{"formula": "tetragonal BaLaS2F", "sg": "P4/nmm", "case": "(100)-plane biaxial strain: -1%", "xc": "r²SCAN", "atomic volume [Å³/atom]": 26}
{"formula": "orthorhombic GeH3Cl", "sg": "Cmc2_1", "case": "pressurized to 6 GPa", "xc": "HSE06+D3", "maximum distance from H to its first-shell neighbors [Å]": 1.501, "change in cell volume [%]": -28.71}